Si(110), with one H on each top Si atom, etch step (*Si)(*SiH)2SiBr + HBr(g) → (*Si)(*SiH)SiBr2 + *SiH2 (HBr breaking the Si-Si chain bond), 1.25 nm² cell
functional: r2SCAN+rVV10
ZPE correction to E<sub>ads</sub> (before reaction): 0.03 eV
ZPE(product) − ZPE(separated reactants): 0.07 eV